Within RPBE//rev-vdW-DF2, Rh(acac)(cod) adsorbed on Rh(111) precovered with 23.5 B per nm² (1.57 nm² cell, acac: acetylacetonate, cod: 1,5-cyclooctadiene) (remark: the same calculation in rev-vdW-DF2 missed its lab check on clean surfaces; the surface itself rearranges; an adsorbed state may be short-lived; the layer has a lower arrangement that the search missed; the search may have missed a lower arrangement of the layer; it binds differently on the clean surface) is found to have a change in E_ads with respect to the pristine surface (positive = less strongly bound) of -0.71 eV.
planar-constrained layered-hexagonal Al0.75Sc0.25N:As (As on 8.33% of anion sites) (stress-free, one quasi-random Al36Sc12N44As4 cell) was studied in DFT (LDA) (remark: not checked against measurements), where its a-axis lattice constant equals 3.435 Å and its unit-cell edge c equals 4.362 Å.
The band of the umbrella of CH3 bonded to Si (3 modes per cell) at the reacting site after the step SiMe3Cl → SiMe3* + Cl* on uncovered TiN(100) (1.2 nm² cell) was studied in r²SCAN+rVV10 (remark: such values missed their lab check in r2SCAN+rVV10; the product may have lower forms), where its intensity-weighted mean harmonic frequency equals 1294 cm^-1 and its ω_harm (D in place of H) equals 1004 cm^-1.
Within DFT-r2SCAN, Ni1 Si1 (Pnma, orthorhombic) (MnP-type structure, axes b < a < c, in hydrostatic tension) (remark: not well converged with the k-mesh, so an early peak may not be real) is found to have a hydrostatic stress σh (tension positive) at 0.8% average linear strain of 3.98 GPa, a hydrostatic stress σh (tension positive) at 2% average linear strain of 9.28 GPa, a hydrostatic stress σh (tension positive) at 4% average linear strain of 16.1 GPa and a hydrostatic stress σh (tension positive) at 6% average linear strain of 20.7 GPa.
Within r²SCAN+rVV10//rev-vdW-DF2, an adlayer of NH2 on Al/Cu-terminated θ-CuAl2(101) (1.41 nm² cell) (remark: not checked against measurements; at best metastable in rev-vdW-DF2; may be far too high, as forms that rebuild the surface were set aside) is found to have a mean energy of formation per adsorbate from NH3(g) and H2(g) at 11.4 per nm² of -0.66 eV and a mean energy of formation per adsorbate from NH3(g) and H2(g) at 12.8 per nm² of -0.49 eV.
a supported 2-atom In cluster on adsorbate-free C54-TiSi2(001) (lowest heaped or upright form) was studied in r²SCAN+rVV10 (remark: the thin slab distorts; the surface is metastable, as it has a lower form), where its minimum intra-cluster In-In bond length equals 2.85 Å, its d_min to surface Si equals 2.64 Å, its overall charge state of the cluster from Bader charge analysis equals -0.04 e, its net spin magnetization of the cluster by Hirshfeld partitioning equals 0.0 Bohr magnetons and its binding energy of the cluster to the surface, relative to the free cluster in the same frozen geometry (positive if bound) equals 2.41 eV.
Within HSE06+D3(BJ)//r²SCAN+rVV10, Sb_4/InP(110) (clean surface) (unreacted with the surface) (remark: the same calculation in r2SCAN+rVV10 missed its lab check) is found to have a relative energy of the upright or heaped isomer with respect to the flat-lying isomer of 0.45 eV.
EtSH adsorbed on Si(111), with one OH on each top Si atom (coverage 0.87 per nm², intact) was studied in r²SCAN+rVV10 (remark: an idealized termination), where its shortest S-H···O hydrogen bond length, from adsorbate H to acceptor O equals 2.06 Å.
An O atom (of a hydroxyl; neighbours Zn at 2.00 Å (which has 4 O), Zn at 2.04 Å (4 O), In at 2.46 Å (6 O); H at 0.995 Å; 1.0 Å from the defect) at interstitial H (charge +1; as a hydroxyl; nearest metals Zn at 2.5 Å, Zn at 2.5 Å, Zn at 2.6 Å, In at 2.7 Å and In at 3.2 Å) in amorphous multicomponent oxide with In, Ga and Zn cations in a mole ratio of 2:1:3 (1 eV broadening, energy scale calibrated to ZnO's measured peak) was studied in r²SCAN with a full core hole (remark: such values missed their lab check; a learned potential made the glass; includes a lasting rearrangement of the glass), where its O K-edge absorption onset at a cross section of 0.25 Mb equals 533.48 eV, its O K-edge XAS intensity-weighted average energy (IWAE, 528–548 eV) equals 539.19 eV, its O K-edge XANES peak energy (peak 1 of 2) equals 535.8 eV and its O K-edge absorption peak energy (2nd of 2 peaks) equals 539.2 eV.
Within DFT-r2SCAN, an O atom (bonded to 2 Ga and 1 Zn at 1.85 to 1.93 Å) in a-GaZnO (Ga:Zn = 2:1) (defect-free, quenched sample 8) (remark: such values missed their lab check; a learned potential made the glass) is found to have a C_Q (e²qQ/h) of ¹⁷O of 5.38 MHz and a ηQ of 0.62.
Within r²SCAN-D4/SMD//B3LYP-D4, HF2⁻ attack on a GeH2(SiH3)-SiH3 cluster representing SiGe with Ge–Si bond rupture in aqueous medium (2 further explicit waters, etchant at 1 mol/L, direct path with no adduct) (remark: this method missed its lab check) is found to have a Gibbs free energy of the reactant complex relative to the separated reactants at 25 °C of 26.1 kJ/mol, a ΔG(separated reactants → TS, 25 °C) for concerted Ge–F formation, Ge–Si cleavage and H transfer of 153.7 kJ/mol and a ΔG(separated reactants → product complex) at 25 °C of 25.1 kJ/mol.
An Ir-on-Si substitution (Ir_{Si}) in β-Si3N4 (charge 0, spin 1/2, about Cs symmetry, nucleus: Si with 4 N at 1.71 to 1.76 Å, 2.97 Å from the atom with the most spin, mean of 2 alike) was studied in DD-PBE0 on HSE06 geometries (remark: the isotropic part lacks core polarization), where its isotropic HFCC of ²⁹Si equals -14.7 MHz and its b(²⁹Si) (A∥ = a + 2b) equals -1.15 MHz.
Within r²SCAN with HSE06 band edges, a Bi-on-Se substitution (Bi_{Se}) in S3 Se1 Zn4 (P-43m, cubic) (an ordered alloy) (remark: such peaks were too low in GaN; this method missed its lab check on levels) is found to have a PL band maximum ħω_max for radiative capture of a VBM hole in charge state -1 of 1.23 eV.
Within DFT-r2SCAN, H_i point defect near the interface of a-Y2O3 on a-SiO2 (3.7 Å into the amorphous Y2O3 from interface 1, bonded to 1 O at charge +1, bonded to 3 Y at charge -1, Fermi level at the VBM of amorphous Y2O3, against H2 molecules) (remark: one site in one model; includes a wider rearrangement of the stack; its depth differs with its charge; not checked against measurements) is found to have a ΔEf, charge state -1 of 2.57 eV.
Within HSE06-D3(BJ)//r²SCAN+rVV10 with a CCSD(T) cluster correction, the etch step (*O)SiF3 + HF(g) + HF(g) → *OH + HF(g) + SiF4(g) (HF breaking the last Si-O back bond, with a second HF as the proton's relay; once the site has reacted with 2 HF) on non-crystalline SiO2 bearing 4.1 fluorine atoms per nm² (at the Si that starts bonded to F at 1.56, F at 1.57, F at 1.57 and O at 1.60 Å, whose 1.60 Å bond breaks, 1.45 nm² cell) (remark: not checked against measurements; one patch of a glass that a learned potential made; one site of one small amorphous model; the surface is metastable, as it has a lower form) is found to have a pre-reaction coadsorption energy of the two molecules (negative values indicate binding) of -0.89 eV, an E_rxn (non-interacting products minus non-interacting reactants) of 0.02 eV, a reaction energy ΔEr (free reactants to adsorbed products, desorption excluded) of -0.46 eV and a ΔE for desorbing both volatile reaction products of 0.48 eV.
heavily doped Ge (Fd-3m) with Mg substituting for 1.56% of the host atoms (6.8×10²⁰ cm⁻³) (periodic array of neutral dopants, at the undoped r2SCAN lattice, no spin-orbit coupling, conduction band edge taken at L) was studied in HSE06 on r²SCAN geometries (remark: not checked against measurements), where its p/NA equals 2.